| Compound | Space group | Theory | Remark | Result |
|---|---|---|---|---|
| Ti2WRh | P4/mmm | DFT-PBEsol | - | resistivity–mean free path product in the basal plane 9.338 10⁻¹⁶ Ω m²; c-axis resistivity–mean free path product 13.27 10⁻¹⁶ Ω m²; Poisson's ratio (Voigt–Reuss–Hill average) 0.330; longitudinal sound velocity vl (polycrystalline) 5.465 km/s; transverse elastic wave velocity in the polycrystal 2.752 km/s; elastic Debye temperature θD 373.0 K |
| orthorhombic In3BAs3Sb | Pmm2 | DFT-HSE06 | - | transverse elastic wave velocity in the polycrystal 2.231 km/s; elastic Debye temperature θD 252.1 K |
| SnGe8Si3 | P3m1 | DFT-r2SCAN | - | frequency of the lowest Γ-point optical mode (negative values denote imaginary frequencies) 41.91 cm⁻¹ |
| MgBeCu2F8 | P-1 | DFT-HSE06 | doubtful: two programs disagree under PBEsol | calculated electronic band gap 4.71 eV |